Calculated properties

Calculations on a Bi adatom on Fe(100) with transition-state theory on RPBE (remark: the same calculation in r2SCAN+rVV10 missed its lab check on barriers) yield a hopping rate per path in the easiest direction at 25 °C of 9.0 s⁻¹, a hopping rate per path in the easiest direction at 100 °C of 1800 s⁻¹, a hopping rate per path in the easiest direction at 250 °C of 740000 s⁻¹ and a hopping rate per path in the easiest direction at 400 °C of 2.1e+07 s⁻¹.
Calculations on CH3OH* dissociation into CH3O* + H* on the Rh(111) surface at an acac coverage of 1.9 nm⁻² (1.57 nm² cell, acac: acetylacetonate) with optB88-vdW//rev-vdW-DF2 (remark: the same calculation in rev-vdW-DF2 missed its lab check on clean surfaces' barriers; the barrier may be too high, as the path starts above the reactants' lowest state; the clean surface's cell may differ in width) yield a ΔE_a,app (covered − clean), with gas-phase reference states of -0.04 eV.
With DFT-PBEsol, we obtain for the band of the Si-H stretch of SiH3 bonded to Si (the higher in wavenumber of 2 such; one mode per cell) at the reacting site after the step SiH3CH3(g) → SiH3* + CH3* (at two bonded surface atoms (bare Si and bare Si)) on otherwise hydrogen-terminated Si(110) surface (supercell cross-section 1.3 nm²) (remark: not checked against measurements; the product may have lower forms; rough, from few k-points) an IR intensity per cell summed over both in-plane directions of 150 km/mol.
Calculations on a Ge monovacancy near the interface between GeO2 and Ge(001) (2.1 Å into the Ge from interface 1, at a site bonded to 4 Ge) with hybrid DFT (HSE06) (remark: one site in one model; the defect moves or rebonds away from this site; includes a wider rearrangement of the stack; not converged with the cell's size; this method missed its lab check) yield an unrelaxed charge transition level (-1 → -2, initial-state geometry) with respect to the valence band top of Ge of 0.81 eV, a Franck-Condon relaxation energy in charge state -2 after the vertical transition from -1 of 0.36 eV, an unrelaxed charge transition level (-2 → -1, initial-state geometry) with respect to the valence band top of Ge of 0.19 eV, a Franck-Condon relaxation energy in charge state -1 after the vertical transition from -2 of 0.26 eV and a mass-weighted structural difference between the equilibrium geometries in charge states -1 and -2 of 4.4 amu^½ Å.
Calculations on the aqueous cleavage of the Ge-O bond of Ge(OH)3-OGe(OH)3 (a cluster model of GeO2) by water (1 further explicit water, in pure water, associative path) with r2SCAN-D4/SMD//B3LYP-D4 (remark: this method missed its lab check; in ωB97M-V/SMD it lies below a neighboring minimum, so is no barrier from that side) yield a Gibbs free energy of the first transition state (Ge-O bond formation) relative to the separated reactants at 25 °C of 25.0 kJ mol⁻¹.
With DFT (r2SCAN), we obtain for the recoil ejection of O from the surface of fluorinated bixbyite In2O3(111), with 3.4 bridging F per nm² (kick 25° from the outward normal at a random open azimuth to the O atom, which has 3 O-In bonds to the surface and lies 0.63 Å below the highest atom, 1.78 nm² cell at 0 K) (remark: not checked against measurements) an energy to remove a neutral O atom to infinity without relaxation of 6.26 eV.
Calculations on Zr(NMe2)4 adsorbed on hydroxylated β-Ga2O3(010), with 5.8 terminal OH and 5.8 bridging OH per nm² (molecularly adsorbed at 0.73 per nm²) with rev-vdW-DF2//r2SCAN+rVV10 (remark: not checked against measurements; at best metastable, as a reacted form is lower in r2SCAN+rVV10) yield a binding energy to the surface (negative if bound) of -1.47 eV.
With r2SCAN on r2SCAN+rVV10 geometries, we obtain for a surface Ge atom (bonded to 3 Ge, and to C of the adsorbate; 0.5 Å below the adsorbate-free surface's top heavy atom) beside intact adsorbed RuCp2 on bare Ge(100), with buckled dimers (p(2×2)) (coverage 0.78 per nm²) (remark: partly dissociated, with a bond stretched by over 18%) a net Bader charge of the germanium atom in the ground state of 0.37 e and a final-state Bader charge of Ge, including the core-hole charge of 0.06 e.
Calculations on the NH3-assisted W-O hydrolysis step in aqueous etching of WO3 (modeled by the WO2(OH)-OWO2OH cluster) (extra explicit H2O: 3, etchant: 1 mol/L, reaction type: hydrolysis) with LC-ωPBE-D3(BJ)/SMD//B3LYP-D4 (remark: this method missed its lab check; the vibrations don't confirm a saddle; includes the metal's uptake of water; the metal may hold too few waters; forms with a further bridge, which can be much lower, were left out) yield a relative Gibbs free energy of the W–O cleavage TS at 25 °C (separated reactants = 0) of -42.9 kJ mol⁻¹.
With r2SCAN with semicore states, we obtain for an O atom (bonded to 1 In and 3 Zn at 1.98 to 2.46 Å) in a-In–Ga–Zn–O with cation ratio In:Ga:Zn = 2:1:2 (pristine structure from quench run 7) (remark: such values missed their lab check; a learned potential made the glass) a ¹⁷O NMR quadrupolar coupling parameter C_Q of 4.11 MHz.
Calculations on a near-interface O vacancy in HfO2/SiO2/strained Si0.75Ge0.25(001) (in-plane lattice constant of Si) (2.6 Å into the amorphous SiO2 from interface 1, the upper (001) face of Si0.75Ge0.25 against SiO2, total charge 0, reaction: among the atoms of Si-Si + HF, a step that breaks F-H and forms Hf-O, O-Hf, Si-H and Si-F) with r2SCAN + harmonic transition-state theory (remark: one path at one site in one model; a more direct path may be much lower; only H's modes are counted; no tunnelling; not checked against measurements) yield a k_r,H/k_r,D at 125 °C of 2.9 and a k_r,H/k_r,D at 400 °C of 2.0.
With hybrid DFT (HSE06), we obtain for Ni on Zr's site in monoclinic ZrO2 (space group P21/c) (charge +2, spin 1, about C1 symmetry, nucleus: O with 1 Ni at 1.86 Å and 2 Zr at 2.11 to 2.17 Å, 2.59 Å from the atom with the most spin) (remark: a lower, rearranged state exists) a smallest-magnitude principal value of the ¹⁷O hyperfine tensor of -0.20 MHz, a principal component of A(¹⁷O) with the second-largest magnitude of 0.62 MHz, a largest-magnitude principal value of the ¹⁷O hyperfine tensor of -9.36 MHz and a core-polarization contribution to the ¹⁷O isotropic hyperfine coupling constant of 2.14 MHz.